Calculated properties

With PBEsol+DMFT, we obtain for Ti4Mo3 (space group Cm) a largest screened d-shell local moment in the paramagnetic phase of 0.173 μ_B, a largest instantaneous d-shell magnetic moment of 1.757 μ_B and a QP mass enhancement of 1.159.
Calculations on Nb3TaCo4 (space group P4/mmm) with r2SCAN meta-GGA yield a net spin moment of 0.91 μ_B/atom.
Calculations on monoclinic TiSnPtS6 (space group Cm, #8) with r2SCAN+rVV10 yield a heat of formation of -0.86 eV per atom.
Calculations on rhombohedral Na4CsH5 (space group R-3m, #166) with r2SCAN meta-GGA yield a volumetric mass density of 2.268 g/cc, a ⟨d_NN⟩ of 2.524 Å, a lattice parameter a of 3.596 Å, a cell parameter along the c axis of 45.08 Å and an average nearest-neighbor distance at the 6-coordinate Na site of 2.478 Å.
With HSE06 hybrid DFT, we obtain for tetragonal Fe2Mg2OTe3 (space group P-4m2, #115) (AFM ↑↑↓↓) a net spin moment of 0.00 μ_B/atom.
With r2SCAN+D3(BJ), we obtain for Al6Se5S (space group P3m1) (+3% biaxial strain in the (0001) plane) a cell volume per atom of 25.3 Å3/atom.
With GGA-PBEsol, we obtain for zinc-blende SiGe (space group F-43m) (-3.6% uniaxial strain along [001]) a ΔE vs. the undeformed cell of 9.129 meV/atom and a uniaxial stress σ (positive in tension) of -3.611 GPa.
Calculations on monoclinic NiTlTe (space group C2/m, #12) with r2SCAN meta-GGA yield a D(E) averaged from about 0.2 eV below to about 0.2 eV above E_F of 0.311 states/eV per atom.